Computed values

compound	symmetry	system	functional	ε<sub>zz</sub> (z normal to the (11-20) plane) [%]
TiO2	P3221	+1.2% biaxial strain in the (11-20) plane	GGA-PBEsol	-1.560
InGa3Al2As6	P3m1	-1% biaxial strain in the (11-20) plane	r²SCAN	0.628
YRu3Si2	P6/mmm	-0.5% biaxial strain in the (11-20) plane	GGA-PBEsol	0.496
SnPdNiAu	P3m1, no. 156	-1% (11-20) biaxial strain	GGA-PBEsol	1.636
thallium indium sulfide-III	-	-1% (11-20) biaxial strain	GGA-PBEsol	0.895
ZrNiAl	P-62m	+2% biaxial strain in the (11-20) plane	GGA-PBE	-1.860
CaFCl	P6<sub>3</sub>/mmc, no. 194	+1% (11-20) biaxial strain	GGA-PBE	-1.017
FeNiGe	P63/mmc	+1.6% biaxial strain in the (11-20) plane	GGA-PBE	-2.045
CuPt-ordered In<sub>2</sub>AsSb	-	-0.8% (11-20) biaxial strain	GGA-PBEsol	0.616
K<sub>3</sub>ClI<sub>2</sub>	P-3m1, no. 164	+1.2% (11-20) biaxial strain	r²SCAN	-0.933
chromium mononitride (CrN)	P-6m2, no. 187	-1.2% (11-20) biaxial strain	GGA-PBE	0.619
Ni<sub>2</sub>La<sub>2</sub>I	P-6m2, no. 187	-1.5% (11-20) biaxial strain	GGA-PBEsol	1.899
In<sub>2</sub>CuGeO<sub>6</sub>	P-6m2, no. 187	+3% (11-20) biaxial strain	LDA	-3.738
ScAuSe<sub>2</sub>	P3m1, no. 156	+2.4% (11-20) biaxial strain	GGA-PBEsol	-2.082
InGaO3	R3c	-3% biaxial strain in the (11-20) plane	GGA-PBE	2.375
wurtzite magnesium telluride	-	-2% (11-20) biaxial strain	GGA-PBEsol	2.354
zirconium thallium carbide MAX phase	-	+1.5% (11-20) biaxial strain	GGA-PBEsol	-0.707
Ge<sub>3</sub>Si<sub>2</sub>C	P3m1, no. 156	-1% (11-20) biaxial strain	GGA-PBEsol	0.658
SiSn	P3m1, no. 156	-1% (11-20) biaxial strain	GGA-PBEsol	0.875
AlGa<sub>2</sub>PAs<sub>2</sub>	P3m1, no. 156	-1.5% (11-20) biaxial strain	r²SCAN	0.866
Hg<sub>2</sub>Cd<sub>4</sub>SeS<sub>5</sub>	P3m1, no. 156	+3% (11-20) biaxial strain	GGA-PBEsol	-2.951
ferroelectric LiTaO3	R3c	-1.2% biaxial strain in the (11-20) plane	GGA-PBEsol	0.696
InGaN2	P3m1	+1.5% biaxial strain in the (11-20) plane	GGA-PBEsol	-1.121
Mg3Zn5S7Se	P3m1	+2% biaxial strain in the (11-20) plane	GGA-PBEsol	-1.682